DFT-r2SCAN gives Ga₂SiO₄F₂ (Pnma, orthorhombic) (at 300 kelvin) a cubic forces at classical thermal displacements percent of harmonic of 13, a four phonon percent of heat carrying phonons scattering of 4 and a tunnelling percent of conductivity of 4.

HSE06+SOC gives valence-band holes in calcium oxide (CaO) a Seebeck coefficient at 900 K (doping 1e+18 per cm³) of 811 μV/K, a Seebeck coefficient at 900 K (doping 1e+19 per cm³) of 613 μV/K, a Seebeck coefficient at 900 K (doping 1e+20 per cm³) of 416 μV/K and a Seebeck coefficient at 900 K (doping 1e+21 per cm³) of 230 μV/K.

DFT-r2SCAN gives GdGaGe₂O₇ (P2₁/c, monoclinic) a mean on site force constant (Gd) of 206 N/m, a mean on site force constant (Ga) of 319 N/m, a mean on site force constant (Ge) of 583 N/m and a mean on site force constant (O) of 270 N/m.

HSE06+SOC predicts that RhAsO₄ (I4₁md, tetragonal) has a undoped conductivity over relaxation time (a, 900 K) of 0.0015 ×10¹⁸ per Ω m s and a undoped conductivity over relaxation time (c, 900 K) of 0.00072 ×10¹⁸ per Ω m s.